Calculated properties

r2SCAN+rVV10 gives amorphous Se70Ge30 (remark: a learned potential made the glass; its conductivities tend to be high) a Cahill-Pohl minimum thermal conductivity at 300 K of 0.24 W/(m K), a Cahill-Pohl minimum thermal conductivity at high temperature of 0.25 W/(m K), a longitudinal speed of sound of 2.11 km/s and a transverse speed of sound of 1.16 km/s. r2SCAN+rVV10 predicts that amorphous (La2O3)0.408(BaO)0.592 (remark: a learned potential made the glass) has a Cahill-Pohl minimum thermal conductivity at 300 K of 0.53 W/(m K), a Cahill-Pohl minimum thermal conductivity at high temperature of 0.55 W/(m K), a longitudinal speed of sound of 3.70 km/s and a transverse speed of sound of 1.81 km/s. r2SCAN+rVV10 predicts that amorphous C56H33B11 (2.242 g/cm3) (remark: a learned potential made the glass; the glass is under strong stress) has a Cahill-Pohl minimum thermal conductivity at 300 K of 2.0 W/(m K), a Cahill-Pohl minimum thermal conductivity at high temperature of 4.3 W/(m K), a longitudinal speed of sound of 12.1 km/s and a transverse speed of sound of 6.85 km/s. r2SCAN+rVV10 predicts that amorphous (Al2O3)0.786(TiO2)0.214 (remark: a learned potential made the glass) has a Cahill-Pohl minimum thermal conductivity at 300 K of 1.4 W/(m K), a Cahill-Pohl minimum thermal conductivity at high temperature of 1.9 W/(m K), a longitudinal speed of sound of 8.05 km/s and a transverse speed of sound of 4.45 km/s. r2SCAN+rVV10 gives amorphous In2O3–SnO2 (78.6 mol% In2O3, 21.4 mol% SnO2) (remark: a learned potential made the glass) a Cahill-Pohl minimum thermal conductivity at 300 K of 0.87 W/(m K), a Cahill-Pohl minimum thermal conductivity at high temperature of 0.97 W/(m K), a longitudinal speed of sound of 4.91 km/s and a transverse speed of sound of 2.44 km/s. r2SCAN+rVV10 gives amorphous Si47Te53 (at.%) (remark: a learned potential made the glass; its conductivities tend to be high) a Cahill-Pohl minimum thermal conductivity at 300 K of 0.33 W/(m K), a Cahill-Pohl minimum thermal conductivity at high temperature of 0.34 W/(m K), a longitudinal speed of sound of 2.87 km/s and a transverse speed of sound of 1.62 km/s. r2SCAN+rVV10 gives amorphous Al78B10Li7Si5 oxide (remark: a learned potential made the glass) a Cahill-Pohl minimum thermal conductivity at 300 K of 1.4 W/(m K), a Cahill-Pohl minimum thermal conductivity at high temperature of 1.8 W/(m K), a longitudinal speed of sound of 7.47 km/s and a transverse speed of sound of 4.22 km/s. r2SCAN+rVV10 gives amorphous (SiO2)0.684(Li2O)0.151(B2O3)0.105(La2O3)0.059 (remark: a learned potential made the glass) a Cahill-Pohl minimum thermal conductivity at 300 K of 0.97 W/(m K), a Cahill-Pohl minimum thermal conductivity at high temperature of 1.1 W/(m K), a longitudinal speed of sound of 5.08 km/s and a transverse speed of sound of 2.78 km/s. r2SCAN+rVV10 gives amorphous Ge40Te45Se15 (remark: a learned potential made the glass; its conductivities tend to be high) a Cahill-Pohl minimum thermal conductivity at 300 K of 0.28 W/(m K), a Cahill-Pohl minimum thermal conductivity at high temperature of 0.28 W/(m K), a longitudinal speed of sound of 2.40 km/s and a transverse speed of sound of 1.32 km/s. r2SCAN+rVV10 predicts that amorphous (HfO2)0.701(Al2O3)0.299 (remark: a learned potential made the glass) has a Cahill-Pohl minimum thermal conductivity at 300 K of 1.0 W/(m K), a Cahill-Pohl minimum thermal conductivity at high temperature of 1.2 W/(m K), a longitudinal speed of sound of 5.38 km/s and a transverse speed of sound of 2.83 km/s. r2SCAN+rVV10 predicts that amorphous Ge18Te66Se16 (at.%) (remark: a learned potential made the glass; its conductivities tend to be high) has a Cahill-Pohl minimum thermal conductivity at 300 K of 0.22 W/(m K), a Cahill-Pohl minimum thermal conductivity at high temperature of 0.23 W/(m K), a longitudinal speed of sound of 2.10 km/s and a transverse speed of sound of 1.12 km/s. r2SCAN+rVV10 gives amorphous (SnO2)0.407(Ga2O3)0.198(ZnO)0.395 (remark: a learned potential made the glass) a Cahill-Pohl minimum thermal conductivity at 300 K of 0.97 W/(m K), a Cahill-Pohl minimum thermal conductivity at high temperature of 1.1 W/(m K), a longitudinal speed of sound of 5.08 km/s and a transverse speed of sound of 2.61 km/s.